Computed values

Formula	Space group	System	Method	Longest Rh–neighbour distance in the first coordination sphere [angstrom]	Strain component in the direction normal to (001) [%]
Rh3ReAs4	Pm, no. 6	under biaxial strain of +1% in the (001) plane	r²SCAN	3.061	-1.088